Calculations on an O atom (bonded to 4 In; 2.90 Å from the defect) at an O vacancy (charge +2; the missing O was bonded to 3 In; nearest metals In at 1.8 Å, In at 2.1 Å, In at 2.5 Å, In at 3.3 Å and Ga at 3.3 Å) in non-crystalline In-Ga oxide of metal composition In:Ga = 2:1 with HSE06 on r²SCAN geometries (remark: such values missed their lab check; a learned potential made the glass; includes a lasting rearrangement of the glass; the sign means little, as η is near 1) yield a ¹⁷O quadrupolar coupling constant C_Q of 1.60 MHz.
Calculations on an O atom (bonded to 3 In and 1 Zn at 2.06 to 2.33 Å) in amorphous mixed oxide of indium, gallium and zinc in the atomic proportions 2:3:1 (non-defective cell, melt-quench realization 4) with LAK on r²SCAN geometries (remark: such values missed their lab check; a learned potential made the glass) yield a ¹⁷O quadrupolar coupling constant C_Q of 2.43 MHz.
Calculations on an O atom (bonded to 2 In, 1 Ga and 1 Zn; 2.86 Å from the defect) at an O vacancy (charge 0; the missing O was bonded to 2 Ga and 1 Zn; nearest metals Ga at 1.5 Å, Ga at 1.6 Å, Zn at 2.2 Å, Zn at 3.6 Å and Zn at 3.6 Å) in amorphous In-Ga-Zn oxide (In:Ga:Zn = 1:4:1) with HSE06 on r²SCAN geometries (remark: such values missed their lab check; a learned potential made the glass) yield a ¹⁷O quadrupolar coupling constant C_Q of 2.39 MHz.
With r²SCAN with semicore states, we obtain for an O atom (bonded to 2 In and 2 Ga at 1.91 to 2.39 Å) in non-crystalline In-Ga oxide of metal composition In:Ga = 1:2 (non-defective cell, melt-quench realization 3) (remark: such values missed their lab check; a learned potential made the glass) a ¹⁷O quadrupolar coupling constant C_Q of 2.81 MHz.
Calculations on an O atom (bonded to 3 Ga and 1 Zn; 3.70 Å from the defect) at interstitial H (charge -1; as H on metal; nearest metals Ga at 1.5 Å, Ga at 2.4 Å, Ga at 2.6 Å, Ga at 3.0 Å and Ga at 3.1 Å) in non-crystalline Ga-Zn oxide of metal composition Ga:Zn = 5:1 with r2SCAN meta-GGA (remark: such values missed their lab check; a learned potential made the glass; usually not the lowest form at this charge) yield a ¹⁷O quadrupolar coupling constant C_Q of 3.50 MHz and a η (EFG) of 0.81.